DFT results

Within ωB97M-V/SMD//B3LYP-D4 with no outer waters, aqueous-phase [Cu(H2PO4)(H2O)5]+ (octahedral, doublet, ligand bound by 1 phosphoryl O, protonated at phosphoryl O ×2; ligand, in any protonation state: phosphate) is found to have a Wiberg bond order from Cu to the ligand's phosphoryl O of 0.22, a lowest Wiberg bond order from Cu to water of 0.07 and a highest Wiberg bond order from Cu to water of 0.18.